We ran HISS on C interstitial near the SiO2/Si3N4 interface (1.3 Å into the amorphous SiO2 from interface 2, bonded to 1 N + 1 O + 1 Si at charge +2, bonded to 1 O + 2 Si at charge -2) (remark: one site in one model; shallow levels aren't counted; the defect moves or rebonds away from this site; its depth differs with its charge) and found that its equilibrium charge state for E_F = E_VBM of a-Si3N4 is 2 e and its q at E_F = E_CBM of amorphous Si3N4 is -2 e.